A Pt_i center in hexagonal boron nitride was studied in r2SCAN+rVV10, where its nearest-neighbour Pt–N distance, charge state +1 equals 2.13 angstrom, its nearest-neighbour Pt–N distance, charge state 0 equals 2.11 angstrom and its nearest-neighbour Pt–B distance, charge state -2 equals 2.14 angstrom.